DFT results

With HSEsol, we obtain for scandium tantalate in P-4m2, no. 115 a calculated smallest direct gap of 4.214 eV.